Simulation summary

A neutral Sc atom on Ga's site in clean GaN(000-1) with a 2×2 Ga-adatom reconstruction (1.05 nm² cell) was studied in HSE06-D3(BJ)//r2SCAN+rVV10 (remark: r2SCAN+rVV10 missed its lab check), where its E_seg(L6→adatom), negative for favourable segregation equals -1.57 eV, its E_seg(6→2), negative = favourable equals -1.33 eV and its segregation energy from the sixth to the fourth atomic layer, negative if favourable equals -0.04 eV.
A neutral Se atom on Ge's site in clean Ge(111) 2×2 surface with Ge adatoms (1.66 nm² cell) was studied in rev-vdW-DF2//r2SCAN+rVV10 (remark: r2SCAN+rVV10 missed its lab check; the dopant has lost some of that site's bonds), where its E_seg(L6→adatom), negative for favourable segregation equals -1.61 eV and its E_seg(6→2), negative = favourable equals -1.37 eV.
A neutral N atom on Ge's site in clean Ge(111) 2×2 surface with Ge adatoms (1.66 nm² cell) was studied in rev-vdW-DF2//r2SCAN+rVV10 (remark: r2SCAN+rVV10 missed its lab check; includes a rearrangement of the surface; may include the trapping of the dopant's carrier), where its E_seg(L6→adatom), negative for favourable segregation equals 0.23 eV, its ΔE_seg(6→1, adatom-capped site), negative = favourable equals -0.48 eV and its E_seg(6→2), negative = favourable equals -0.67 eV.